At the DD-r2SCAN level, Hf on Al's site in wurtzite AlN (space group P63mc) (net spin 0 μB at charge +1 and 1 μB at charge 0) (remark: from an extrapolated curve; such barriers missed their lab check, and real ones can be far lower) shows a classical electron capture barrier at charge +1 from the configuration coordinate diagram of 0.06 eV.
According to HSE06, the Ag$_{\mathrm{Sn}}$ defect in cassiterite (SnO$_2$) (μ$_{tot}$(q = +1) = 0 μB, μ$_{tot}$(q = 0) = 1 μB) (remark: the carrier changes its orbital on the way; from an extrapolated curve; such barriers missed their lab check, and real ones can be far lower) has a classical electron capture barrier at charge +1 from the configuration coordinate diagram of 0.36 eV.
According to HISS, Si on C's site next to interstitial H in 4H-SiC (space group P63mc) (on the hexagonal site of C, net spin 1 μB at charge 0 and 0 μB at charge -1, in a metastable form at charge -1) (remark: one charge is never the lowest (negative U); such barriers missed their lab check, and real ones can be far lower) has a classical electron capture barrier at charge 0 from the configuration coordinate diagram of 0.33 eV, a non-radiative electron-capture barrier by Marcus theory, starting from charge state 0 of 0.12 eV, a classical hole capture barrier at charge -1 from the configuration coordinate diagram of 1.05 eV and a Marcus activation energy for hole capture by the defect in charge state -1 of 0.35 eV.
According to DD-r2SCAN, the N$_{\mathrm{O}}$–Va$_{\mathrm{Zn}}$ complex in wurtzite ZnO (space group No. 186) (net spin moment: 1 μB for charge 0, 2 μB for charge -1, metastable defect configuration for charge 0) (remark: one charge is never the lowest (negative U); may be a broken-symmetry spin state; the carrier changes its orbital on the way; from an extrapolated curve; such barriers missed their lab check, and real ones can be far lower) has a classical hole capture barrier at charge -1 from the configuration coordinate diagram of 0.07 eV.
At the HSE06 level, the Fe$_{\mathrm{Ti}}$ defect in rutile TiO$_2$ (space group No. 136) (μ$_{tot}$(q = +1) = 3 μB, μ$_{tot}$(q = 0) = 4 μB) (remark: one charge is never the lowest (negative U); the spin is unsure; a lower electronic state was found; depends on the cell's size; the host also self-traps holes; such barriers missed their lab check, and real ones can be far lower) shows a classical hole capture barrier at charge 0 from the configuration coordinate diagram of 0.12 eV.
At the HISS level, the Sn$_{\mathrm{Ga}}$–Va$_{\mathrm{As}}$ complex in zinc-blende GaAs (net spin moment: 1 μB for charge +1, 0 μB for charge 0, metastable defect configuration for charge +1) (remark: one charge is never the lowest (negative U); one vibration describes it poorly; such barriers missed their lab check, and real ones can be far lower) shows a classical hole capture barrier at charge 0 from the configuration coordinate diagram of 0.08 eV and a Marcus activation energy for hole capture by the defect in charge state 0 of 0.01 eV.
According to DD-r2SCAN, C on Si's site next to Ti on Si's site in beta-Si3N4 (space group P63/m) (net spin 1 μB at charge +1 and 0 μB at charge 0, in a metastable form at charge +1) (remark: from an extrapolated curve; such barriers missed their lab check, and real ones can be far lower) has a classical hole capture barrier at charge 0 from the configuration coordinate diagram of 0.01 eV and a Marcus activation energy for hole capture by the defect in charge state 0 of 0.01 eV.
At the HSE06 level, the Cd$_{\mathrm{Ga}}$–Mg$_{\mathrm{Ga}}$ complex in wurtzite GaN (space group No. 186) (μ$_{tot}$(q = -1) = 1 μB, μ$_{tot}$(q = -2) = 0 μB) (remark: the pair isn't bound at some charges; such barriers missed their lab check, and real ones can be far lower) shows a classical electron capture barrier at charge -1 from the configuration coordinate diagram of 0.92 eV, a non-radiative electron-capture barrier by Marcus theory, starting from charge state -1 of 1.37 eV and a Marcus activation energy for hole capture by the defect in charge state -2 of 0.23 eV.
At the HSE06 level, the Pt$_{\mathrm{i}}$ defect in α-Al$_2$O$_3$ (space group No. 167) (net spin moment: 1 μB for charge -1, 0 μB for charge -2, metastable defect configuration for charge -2) (remark: one charge is never the lowest (negative U); such barriers missed their lab check, and real ones can be far lower) shows a classical electron capture barrier at charge -1 from the configuration coordinate diagram of 0.09 eV and a non-radiative electron-capture barrier by Marcus theory, starting from charge state -1 of 0.06 eV.
At the HSE06 level, the Ag$_{\mathrm{Ti}}$ defect in tetragonal SrTiO$_3$ (μ$_{tot}$(q = 0) = 1 μB, μ$_{tot}$(q = -1) = 2 μB) (remark: one charge is never the lowest (negative U); the carrier changes its orbital on the way; depends on the cell's size; may include a distortion of the host itself; such barriers missed their lab check, and real ones can be far lower) shows a classical electron capture barrier at charge 0 from the configuration coordinate diagram of 0.32 eV, a non-radiative electron-capture barrier by Marcus theory, starting from charge state 0 of 0.43 eV and a Marcus activation energy for hole capture by the defect in charge state -1 of 0.01 eV.
At the HISS level, C on Si's site next to Te on Si's site in diamond cubic Si (space group Fd-3m) (net spin 1 μB at charge +1 and 0 μB at charge 0) (remark: such barriers missed their lab check, and real ones can be far lower) shows a classical electron capture barrier at charge +1 from the configuration coordinate diagram of 0.41 eV, a non-radiative electron-capture barrier by Marcus theory, starting from charge state +1 of 0.33 eV, a classical hole capture barrier at charge 0 from the configuration coordinate diagram of 1.02 eV and a Marcus activation energy for hole capture by the defect in charge state 0 of 0.67 eV.
At the r2SCAN level, N on O's site in ZrSiO4 (space group I41/amd) (net spin 1 μB at charge +2 and 0 μB at charge +1, in a metastable form at charge +1) (remark: one charge is never the lowest (negative U); the same atoms are lower as another defect; from an extrapolated curve; such barriers missed their lab check, and real ones can be far lower) shows a classical hole capture barrier at charge +1 from the configuration coordinate diagram of 0.04 eV and a Marcus activation energy for hole capture by the defect in charge state +1 of 0.05 eV.
According to r2SCAN, a vanadium atom occupying a Ga lattice site in zinc-blende GaSb (μ$_{tot}$(q = 0) = 2 μB, μ$_{tot}$(q = -1) = 3 μB) (remark: one charge would lose its carrier to a band; from an extrapolated curve; such barriers missed their lab check, and real ones can be far lower) has a classical hole capture barrier at charge -1 from the configuration coordinate diagram of 0.38 eV.
At the HISS level, the Pd$_{\mathrm{Ga}}$ defect in beta-Ga$_2$O$_3$ (on Ga bonded to 6 O at 2.00 Å on average, magnetization 0 μB per cell at charge +1 and 1 μB per cell at charge 0) (remark: from an extrapolated curve; such barriers missed their lab check, and real ones can be far lower) shows a classical electron capture barrier at charge +1 from the configuration coordinate diagram of 0.36 eV.
At the r2SCAN level, the Sn$_{\mathrm{Zr}}$ defect in m-ZrO$_2$ (μ$_{tot}$(q = -1) = 1 μB, μ$_{tot}$(q = -2) = 0 μB) (remark: one charge is never the lowest (negative U); such barriers missed their lab check, and real ones can be far lower) shows a classical electron capture barrier at charge -1 from the configuration coordinate diagram of 0.02 eV and a non-radiative electron-capture barrier by Marcus theory, starting from charge state -1 of 0.02 eV.
At the HSE06 level, the Hg$_{\mathrm{Ge}}$ defect in argutite (GeO$_2$) (μ$_{tot}$(q = -1) = 1 μB, μ$_{tot}$(q = -2) = 0 μB) (remark: from an extrapolated curve; such barriers missed their lab check, and real ones can be far lower) shows a classical hole capture barrier at charge -2 from the configuration coordinate diagram of 0.67 eV.
According to r2SCAN, the Ti$_{\mathrm{Hf}}$ defect in Hf1 O4 Zr1 (space group No. 7) (μ$_{tot}$(q = +1) = 1 μB, μ$_{tot}$(q = 0) = 0 μB) (remark: the same atoms are lower as another defect; one charge would lose its carrier to a band; the host also self-traps holes; from an extrapolated curve; such barriers missed their lab check, and real ones can be far lower) has a classical hole capture barrier at charge 0 from the configuration coordinate diagram of 0.26 eV and a Marcus activation energy for hole capture by the defect in charge state 0 of 0.28 eV.
According to HSE06, the Ge$_{\mathrm{Si}}$–Zr$_{\mathrm{Si}}$ complex in α-quartz SiO$_2$ (space group No. 154) (μ$_{tot}$(q = 0) = 0 μB, μ$_{tot}$(q = -1) = 1 μB) (remark: the same atoms are lower as another defect; the pair isn't bound at some charges; one vibration describes it poorly; from an extrapolated curve; such barriers missed their lab check, and real ones can be far lower) has a classical electron capture barrier at charge 0 from the configuration coordinate diagram of 0.45 eV, a non-radiative electron-capture barrier by Marcus theory, starting from charge state 0 of 0.35 eV and a Marcus activation energy for hole capture by the defect in charge state -1 of 1.19 eV.
At the r2SCAN level, the N$_{\mathrm{O}}$–Va$_{\mathrm{O}}$ complex in baddeleyite-type HfO$_2$ (on O bonded to 4 Hf at 2.20 Å on average and O bonded to 3 Hf at 2.08 Å on average, magnetization 0 μB per cell at charge +1 and 1 μB per cell at charge 0) (remark: the host also self-traps holes; such barriers missed their lab check, and real ones can be far lower) shows a classical hole capture barrier at charge 0 from the configuration coordinate diagram of 1.12 eV and a Marcus activation energy for hole capture by the defect in charge state 0 of 1.04 eV.
At the HISS level, the Li$_{\mathrm{Zn}}$–N$_{\mathrm{O}}$ complex in Ga1 In1 O4 Zn1 (space group No. 10) (cation-ordered model, O sublattice site surrounded by 2 Ga + 2 Zn at 2.03 Å on average, spin moment 0 μB at charge 0 and 1 μB at charge -1, higher-energy local minimum at charge 0) (remark: one charge is never the lowest (negative U); a lower electronic state was found; such barriers missed their lab check, and real ones can be far lower) shows a classical electron capture barrier at charge 0 from the configuration coordinate diagram of 1.35 eV, a non-radiative electron-capture barrier by Marcus theory, starting from charge state 0 of 1.85 eV, a classical hole capture barrier at charge -1 from the configuration coordinate diagram of 0.04 eV and a Marcus activation energy for hole capture by the defect in charge state -1 of 0.04 eV.
At the HISS level, a bismuth-on-aluminum substitution in rhombohedral LaAlO3 (space group R-3c) (total spin moment of 0 μB in the +2 charge state and 1 μB in the +1 charge state) (remark: one charge is never the lowest (negative U); such barriers missed their lab check, and real ones can be far lower) shows a classical electron capture barrier at charge +2 from the configuration coordinate diagram of 0.10 eV, a non-radiative electron-capture barrier by Marcus theory, starting from charge state +2 of 0.13 eV, a classical hole capture barrier at charge +1 from the configuration coordinate diagram of 1.21 eV and a Marcus activation energy for hole capture by the defect in charge state +1 of 0.84 eV.
According to HSE06, the Ga$_{\mathrm{In}}$–Va$_{\mathrm{In}}$ complex in bixbyite In$_2$O$_3$ (6-fold O-coordinated In site (mean distance 2.19 Å) and 6-fold O-coordinated In site (mean distance 2.19 Å), total magnetic moment 1 μB for q = -2 and 0 μB for q = -3, metastable configuration for q = -3) (remark: one charge is never the lowest (negative U); the carrier changes its orbital on the way; such barriers missed their lab check, and real ones can be far lower) has a classical electron capture barrier at charge -2 from the configuration coordinate diagram of 0.13 eV and a non-radiative electron-capture barrier by Marcus theory, starting from charge state -2 of 0.11 eV.
At the HSE06 level, Fe on Mg's site in MgO (space group Fm-3m) (net spin 4 μB at charge +2 and 5 μB at charge +1) (remark: such barriers missed their lab check, and real ones can be far lower) shows a classical hole capture barrier at charge +1 from the configuration coordinate diagram of 0.22 eV.
At the r2SCAN level, the Ti$_{\mathrm{B}}$ defect in zinc-blende BN (μ$_{tot}$(q = +1) = 0 μB, μ$_{tot}$(q = 0) = 1 μB) (remark: from an extrapolated curve; such barriers missed their lab check, and real ones can be far lower) shows a classical electron capture barrier at charge +1 from the configuration coordinate diagram of 1.22 eV.